Calculated properties

Crystal	Space group	Case	Theory	Remark	Result	experiment
CoFeIP	-	2D form, +2% in-plane biaxial strain	r2SCAN	-	average nearest-neighbor distance ⟨d$_{NN}$⟩ 2.240 Å; thickness d from the bottommost to the topmost atom 2.604 Å	-
HgGaSbTe	R3m	-	r2SCAN50	-	theoretical minimum direct energy gap 2.533 eV	-
trigonal C$_{2}$Cu$_{2}$N$_{2}$SeTe	P3m1, No. 156	-	r2SCAN	-	median energy of optical transitions 5.100 eV	-
rhombohedral Co$_{3}$PtCu intermetallic	R3m, No. 160	under 2.5 GPa	EAM (force field)	-	atomic volume 12 Å³/atom	-
rhombohedral Bi$_{2}$O$_{4}$Sr$_{3}$Te$_{2}$	R$\bar{3}$m, No. 166	-	TASK	-	theoretical minimum direct energy gap 2.284 eV	-
FeCo2Ni	P2/m	-	r2SCAN+SOC	-	magnetization M 1.7 μB/atom	-
Mo2IrCo5	Amm2	-	PBEsol	-	E$_{form}$ -0.1 eV per atom	-
rhombohedral cadmium tin selenide Cd$_{4}$SnSe$_{5}$	R$\bar{3}$m, No. 166	-	r2SCAN	doubtful	electronic density of states near the Fermi level (within about 0.2 eV) 0.105 states/eV per atom	-
Fe3Ge	Pm-3m	+1% biaxial strain in the (001) plane	TM	-	magnetization M 1.6 μB/atom	unstrained Fe3Ge (cubic, Pm-3m): saturation moment per atom 1.65 μB
rhombohedral barium bismuth oxide Ba$_{4}$BiO$_{6}$	R$\bar{3}$c, No. 167	+2.4% equibiaxial strain in (10$\bar{1}$0), other strain components zero	r2SCAN+D3(BJ)-ATM	-	electronic density of states near the Fermi level (within about 0.4 eV) 0.235 states/eV per atom	-
trigonal scandium zirconium tantalum oxide ScZrTaO$_{6}$	P$\bar{3}$1c, No. 163	-	r2SCAN	-	E$_{form}$ -3.5 eV per atom	-
monoclinic Pt$_{3}$Ag$_{7}$ intermetallic	C2/m, No. 12	-	PET-OMAD-S (machine-learned potential)	-	atomic volume 16 Å³/atom	-
monoclinic Au$_{2}$C$_{2}$N$_{2}$OS	Pm, No. 6	-	r2SCAN+D3(BJ)	-	E$_{form}$ 0.1 eV per atom	-
orthorhombic ReRu$_{3}$Co$_{2}$ intermetallic	Amm2, No. 38	-	r2SCAN	-	atomic volume 13 Å³/atom	-
triclinic C$_{8}$H$_{9}$NSe	P$\bar{1}$, No. 2	under 0.5 GPa	r2SCAN+D3(BJ)	-	atomic volume 10 Å³/atom	-
cubic rubidium molybdenum sulfide Rb$_{4}$MoS$_{4}$	P$\bar{4}$3m, No. 215	strained +1.2% in shear between [110] and [001]	HSE06@PBE	-	maximum atom-resolved spin moment 1.348 Bohr magnetons	-
TaNb2Cr2N5	Imm2	-	HSE06	-	magnetization M 0.5 μB/atom	-
orthorhombic GeSiTi	Amm2, No. 38	biaxial ε$_{∥}$ = -0.75%, (010) plane	HSE06	-	electronic density of states near the Fermi level (within about 0.2 eV) 0.180 states/eV per atom	-
Na3AsS4	I-42m	on the lattice of Ag3AsS4	r2SCAN	-	average nearest-neighbor distance ⟨d$_{NN}$⟩ 2.299 Å; mean distance between the sodium site and the 4 closest atoms 2.577 Å	-
hexagonal lanthanum cobalt copper carbide LaCo$_{3}$CuC	P6/mmm, No. 191	-	MS-PBEl	-	theoretical VBM–CBM gap 0.0 eV	-
triclinic C$_{24}$H$_{16}$F$_{4}$I$_{2}$N$_{2}$	P$\bar{1}$, No. 2	+2.4% uniaxial deformation along [010]	HSE06+D3(BJ)	-	theoretical minimum direct energy gap 4.226 eV; hole effective mass (harmonic mean over directions) 3.012 mₑ	-
cubic AuGeSb	F$\bar{4}$3m, No. 216	+1% uniaxial deformation along [110]	r2SCAN	-	electronic density of states near the Fermi level (within about 0.2 eV) 0.252 states/eV per atom; mean Fermi speed 7.662 10⁵ m/s; strain energy per atom 0.208 meV/atom; uniaxial stress (+ tensile, − compressive) 0.339 GPa	-
hexagonal SrPdTl intermetallic	P$\bar{6}$2m, No. 189	-	MS0	doubtful	electronic density of states near the Fermi level (within about 0.2 eV) 0.405 states/eV per atom	-
Au2InBi	P4/mmm	-0.75% uniaxial strain along [100]	r2SCAN	-	lattice parameter c 5.803 Å; theoretical density 12.20 g/cm³; average nearest-neighbor distance ⟨d$_{NN}$⟩ 2.902 Å; shortest Au–neighbor distance in the first coordination shell 2.902 Å; maximum distance from Au to its first-shell neighbors 2.902 Å; average transverse strain 0.343 %	-